r2SCAN+rVV10 run on GeS₂ in non-crystalline form, reaction S-S + HBr → S-Br + H-S of one molecule with one S-S bond, at one 2.06 Å bond picked as typical, with the attacked S bonded to 2 S, and the leaving S to 1 S and 1 Ge at an angle of 96° to the bond, at the transition state (remark: a learned potential made the glass) finished: ν_imag (rest of the glass frozen) = 13 cm^-1, S–S distance between the attacked center and the leaving atom = 2.49 Å, d(S–Br) between the attacked atom and the Br from the molecule = 2.58 Å, separation between the incoming molecule's Br and the transferred H = 4.08 Å, S(leaving)–H(transferred) distance = 1.35 Å
r2SCAN+rVV10 run on Si₃₂P₄O₇₄ model of phosphosilicate glass with one phosphorus atom per eight silicon atoms, reaction Si-O + H2S → Si-SH + H-O of one molecule with one Si-O bond, at one typical 1.62 Å bond of the attacked SiO4 unit, leaving O shared by 2 Si with a bond angle of 148°, transition-state values (remark: the glass is a bond-switching model) finished: ν_imag (rest of the glass frozen) = 454 cm^-1, interatomic distance from the attacked Si center to the leaving-group O = 1.89 Å, d(Si–S) between the attacked atom and the S from the molecule = 2.36 Å, separation between the incoming molecule's S and the transferred H = 1.72 Å, O(leaving)–H(transferred) distance = 1.14 Å
r2SCAN+rVV10 run on amorphous SiOCN (hydrogen content 11 at.%, cell composition Si₄₀O₄₀N₁₈C₁₀H₁₄), reaction Si-C + H2S → Si-SH + H-C of one molecule with one Si-C bond, at one 1.88 Å bond picked as typical, with the attacked Si bonded to 2 O, 1 N and 1 C, and the leaving C to 4 Si at angles of 105°, 111° and 122° to the bond, at the transition state (remark: the glass is a bond-switching model) finished: ν_imag (rest of the glass frozen) = 332 cm^-1, interatomic distance from the attacked Si center to the leaving-group C = 2.14 Å, d(Si–S) between the attacked atom and the S from the molecule = 2.44 Å, separation between the incoming molecule's S and the transferred H = 1.81 Å, C(leaving)–H(transferred) distance = 1.23 Å
r2SCAN+rVV10 run on SrTiO₃ in non-crystalline form, reaction Sr-O + NH3 → Sr-NH2 + H-O of one molecule with one Sr-O bond, at one 2.54 Å bond picked for a low transition state, with the attacked Sr bonded to 6 O, and the leaving O to 1 Ti and 3 Sr at angles of 98°, 109° and 133° to the bond, at the transition state (remark: a learned potential made the glass; other bonds change too; the attacked bond doesn't fully break) finished: ν_imag (rest of the glass frozen) = 734 cm^-1, interatomic distance from the attacked Sr center to the leaving-group O = 2.64 Å, d(Sr–N) between the attacked atom and the N from the molecule = 2.78 Å, separation between the incoming molecule's N and the transferred H = 1.38 Å, O(leaving)–H(transferred) distance = 1.17 Å
r2SCAN+rVV10 run on Al₂SiO₅ in non-crystalline form, reaction Al-O + HBr → Al-Br + H-O of one molecule with one Al-O bond, transition state for attack at the Al of one AlO4 unit, on a typical 1.81 Å bond whose leaving O is shared by 3 Al at 110° and 115° to it (remark: a learned potential made the glass; other bonds change too; the attacked bond doesn't fully break) finished: ν_imag (rest of the glass frozen) = 579 cm^-1, interatomic distance from the attacked Al center to the leaving-group O = 1.87 Å, d(Al–Br) between the attacked atom and the Br from the molecule = 3.23 Å, separation between the incoming molecule's Br and the transferred H = 1.65 Å, O(leaving)–H(transferred) distance = 1.37 Å
r2SCAN+rVV10 run on amorphous GeSe, reaction Ge-Se + H2 → Ge-H + H-Se of one molecule with one Ge-Se bond, at one 2.4 Å bond picked for a low product, with the attacked Ge bonded to 4 Se, and the leaving Se to 2 Ge at an angle of 94° to the bond, at the transition state (remark: a learned potential made the glass) finished: ν_imag (rest of the glass frozen) = 1181 cm^-1, interatomic distance from the attacked Ge center to the leaving-group Se = 2.85 Å, distance from the molecule-derived attacking H to the attacked Ge site = 1.81 Å, attacking hydrogen–transferred hydrogen separation = 1.00 Å, Se(leaving)–H(transferred) distance = 1.78 Å
r2SCAN+rVV10 run on hydrogenated amorphous carbon (a-C:H, 36 at.% H, C₉₆H₅₄ cell), reaction C=C + HBr → C(Br)-CH of one molecule with one C=C bond, at one 1.34 Å bond picked for a low transition state, with the attacked C bonded to 3 C, and the double bond's other C to 1 H and 2 C at angles of 119° and 126° to the bond, at the transition state (remark: the glass is a bond-switching model) finished: ν_imag (rest of the glass frozen) = 466 cm^-1, distance from the attacked C to the double bond's other C = 1.44 Å, d(C–Br) between the attacked atom and the Br from the molecule = 3.04 Å, separation between the incoming molecule's Br and the transferred H = 2.13 Å, distance from the double bond's other C to the transferred H = 1.14 Å
r2SCAN+rVV10 run on amorphous CaMgSi2O6, reaction Mg-O + NH3 → Mg-NH2 + H-O of one molecule with one Mg-O bond, at one 2.19 Å bond picked as typical, with the attacked Mg bonded to 6 O, and the leaving O to 1 Si, 2 Mg and 1 Ca at angles of 93°, 113° and 138° to the bond, at the transition state (remark: a learned potential made the glass; other bonds change too) finished: ν_imag (rest of the glass frozen) = 515 cm^-1, interatomic distance from the attacked Mg center to the leaving-group O = 2.98 Å, d(Mg–N) between the attacked atom and the N from the molecule = 2.16 Å, separation between the incoming molecule's N and the transferred H = 1.37 Å, O(leaving)–H(transferred) distance = 1.15 Å